Computed values

clean Si(111)-2×2 with adatoms, reaction H2O(g) → OH* + H* (dissociative adsorption; OH goes to the Si adatom and H to the Si rest atom) at an adatom and the nearest rest atom (bare Si and bare Si), simulation box cross-sectional area: 1.54 nm2 | r²SCAN+rVV10 (remark: its k-points omit Γ, so the gap may be too wide) | position of the slab's highest filled level on the vacuum scale prior to the reaction step: -5.13 eV | E_LUMO − E_vac of the slab before reaction: -4.34 eV
α-cristobalite SiO2(101) with 4.9 Si-H per nm², etch step (*O)3SiH + HCl(g) → (*O)3SiCl + H2(g) (HCl replacing H), 1.63 nm² cell | r²SCAN+rVV10 | highest occupied energy level of the slab relative to vacuum after the reaction step and removal of any gaseous product: -8.23 eV | lowest unoccupied eigenvalue of the reacted slab, referenced to the vacuum level, with no gas-phase products present: -0.90 eV | Δμ per cell along the outward normal (final minus initial surface, any gaseous product removed): -0.12 e Å
a-Si3N4 (4.3 F nm⁻², 4.3 NH nm⁻²), etch step (*N)3SiF + F2(g) → (*N)2SiF2 + *NF (F2 breaking the Si-N back bond), site: Si, initial bonds: F 1.58 Å, N 1.73 Å, N 1.77 Å, N 1.80 Å, bond broken: 1.80 Å, cell area: 1.16 nm² | r²SCAN+rVV10 (remark: its edge-sharing tetrahedra may be unusually reactive; one patch of a glass that a learned potential made; one site of one small amorphous model; the surface is metastable, as it has a lower form) | highest occupied energy level of the slab relative to vacuum after the reaction step and removal of any gaseous product: -6.43 eV | lowest unoccupied eigenvalue of the reacted slab, referenced to the vacuum level, with no gas-phase products present: -2.79 eV | Δμ per cell along the outward normal (final minus initial surface, any gaseous product removed): -0.15 e Å